{"formula": "Pd4SiAs", "sg": "Pnma", "case": "(210) surface", "xc": "r2SCAN", "γ_surf [J m-2]": 1.17}
{"formula": "Mn2Ni5Ge", "sg": "P4/mmm", "case": "(112) surface", "xc": "r2SCAN", "γ_surf [J m-2]": 1.76}